Q: What does r²SCAN give for a periodically ordered alloy containing 1 Ti_Ge per 16 Ge lattice sites in Ge (Fd-3m) (cell formula Ge15Ti, SG F-43m, charge 0, tensile axis [111], other σ_ij = 0)?
A: The volume change (at 1% tensile strain) is 0.6 %, the volume change (at 2.5% tensile strain) is 1.5 %, the volume change (at 5% tensile strain) is 2.9 %, the volume change (at 7.5% tensile strain) is 4.4 %, the volume change (at 10% tensile strain) is 6.0 % and the volume change (at 12.5% tensile strain) is 7.7 %.

Q: What does r²SCAN give for Ta (Im-3m) (sheared along [11-1] on (123), cell otherwise free to relax)?
A: The volume change (at 1.4% shear strain) is 0.0 %, the volume change (at 3.5% shear strain) is 0.0 %, the volume change (at 7% shear strain) is 0.2 %, the volume change (at 8.8% shear strain) is 0.2 %, the volume change (at 9.6% shear strain) is 0.3 % and the volume change (at 10.5% shear strain) is 0.3 %.

Task: estimate the r²SCAN result for CoSi2 (Fm-3m) (cubic fluorite, constant equitriaxial tension of 2 GPa plus stretching along [111], other σ components relaxed, Δσ and Δε taken from the equitriaxial state) (remark: the structure may change to another form before the highest stress).
Answer: volume change (at 9.4% tensile strain) 3.3 %, volume change (at 10% tensile strain) 3.5 %, volume change (at 12.5% tensile strain) 4.8 %, volume change (at 15% tensile strain) 6.3 %, volume change (at 17.5% tensile strain) 7.8 % and volume change (at 20% tensile strain) 9.3 %

Task: estimate the r²SCAN result for C (Fd-3m) ((111) equi-biaxial tensile straining with free Poisson relaxation perpendicular to the plane).
Answer: volume change (at 0.8% biaxial strain) 1.5 %, volume change (at 2% biaxial strain) 3.8 %, volume change (at 4% biaxial strain) 7.8 %, volume change (at 6% biaxial strain) 11.8 %, volume change (at 8% biaxial strain) 15.9 % and volume change (at 10% biaxial strain) 20.1 %

Task: estimate the r²SCAN result for NiSi (Pnma) (MnP structure with b < a < c, sheared on the (010) plane in the [100] direction, remaining stresses relaxed to zero).
Answer: volume change (at 16.4% shear strain) 1.7 %, volume change (at 17.5% shear strain) 1.8 %, volume change (at 18.4% shear strain) 1.6 %, volume change (at 19.2% shear strain) -2.2 % and volume change (at 21% shear strain) -2.1 %

Task: estimate the r²SCAN result for Ru (P6_3/mmc) ([2-1-10] tensile test under a steady hydrostatic tensile preload of 2 GPa, otherwise free to deform, stress and strain zeroed after preloading).
Answer: volume change (at 13.8% tensile strain) 5.9 % and volume change (at 15% tensile strain) 6.0 %

Task: estimate the r²SCAN result for TaN (P-6m2) (WC-type structure, in hydrostatic tension) (remark: past the first instability in r2SCAN).
Answer: volume change (at 12% mean linear strain) 40.5 %, volume change (at 14% mean linear strain) 48.1 %, volume change (at 16% mean linear strain) 56.0 %, volume change (at 18% mean linear strain) 64.2 % and volume change (at 20% mean linear strain) 72.7 %

Q: What does r²SCAN give for Ir (Fm-3m) (in shear on (111) along [11-2], other stresses relaxed) (remark: past the first instability in r2SCAN)?
A: The volume change (at 12.2% shear strain) is 0.8 %, the volume change (at 14% shear strain) is 1.0 %, the volume change (at 15% shear strain) is 1.2 % and the volume change (at 17.5% shear strain) is 1.5 %.